amorphous SiO2 with 4.1 OH/nm², reaction O-H* + Ru(EtCp)2 → O-Ru(EtCp)* + EtCpH (Ru(EtCp)2 = bis(ethylcyclopentadienyl)ruthenium) at a full inhibitor layer of trimethoxy(propyl)silane (bound by Si(nPr)(OMe)3 + H* → SiC5H13O2* + CH4O; 2.8 per nm²), less one molecule per cell,, 1.45 nm² cell, gas at 10 Pa by transition-state theory on r²SCAN+rVV10 (remark: not checked against measurements; one patch of a glass that a learned potential made; the slab has a lower form; with estimated vibrations) → log10 k_des (k_des in s⁻¹) for the gaseous product at 250 °C 8.0